low-cristobalite SiO₂(101) (single-silanol coverage: 4.9 nm⁻²), band of the Si-O stretch of OH bonded to Si (mixed with the motion of the slab's own bonds; bend of OH bonded to Si; the higher in wavenumber of 2 such; 4 modes per cell) at the reacting site before the step Ga-O-H* + HfCl4 → Ga-O-HfCl3* + HCl (earlier: GaMe3 binds at O-H and loses Me as CH4, then H2O replaces the grafted group's Me with OH, releasing CH4 (twice)), simulation cell of 1.6 nm²
functional: DFT (PBEsol)
remark: such values missed their lab check in r2SCAN+rVV10; another conformer than in r2SCAN+rVV10
harmonic wavenumber (intensity-weighted mean): 967 cm-1